Computed values

Within PBE, a neutral interstitial lithium atom in CdSnMoO<sub>6</sub> [P312, no. 149] (supercell size: 27 atoms) (remark: doubtful) is found to have a net spin moment of the cell of 0.333 μB and a largest spin moment on one atom of 0.097 μB. Neutral interstitial phosphorus in GaAlP<sub>2</sub> [P-4m2, no. 115] (supercell size: 32 atoms) was studied in PBE (remark: doubtful), where its net spin moment of the cell equals 0.925 μB. Within PBEsol, magnesium substituting for silicon (site 5 of 9) in GeSi<sub>3</sub> [P3m1, no. 156] (1 out of 27) (remark: doubtful: the moment doesn't fit the electron count, so bands are partly filled on this k-mesh) is found to have a net spin moment of the cell of 0.712 μB and a largest spin moment on one atom of 0.045 μB. Within PBE+D3(BJ), oxygen substituting for nitrogen in willemite-II silicon nitride (6.25% O substitution) (remark: doubtful) is found to have a net spin moment of the cell of 0.163 μB and a largest spin moment on one atom of 0.053 μB. Within LDA, H substituting for O in α-quartz SiO2 [P3221] (1 in 18) is found to have a net spin moment of the cell of 1 μB and a largest spin moment on one atom of 0.258 μB. Zn substituting for Al in ScGaAlInO6 [R3] (1 in 4) was studied in r2SCAN+rVV10, where its net spin moment of the cell equals 1 μB and its largest spin moment on one atom equals 0.130 μB. Within revPBE, arsenic substituting for carbon (site 3 of 10) in TiSiC<sub>2</sub> [Cm, no. 8] (1 out of 20) is found to have a net spin moment of the cell of 0.976 μB and a largest spin moment on one atom of 0.160 μB. Within r2SCAN, mercury substituting for indium in InGaN<sub>2</sub> [P3m1, no. 156] (1 out of 9) (remark: doubtful: two programs disagree under PBEsol) is found to have a net spin moment of the cell of 1 μB.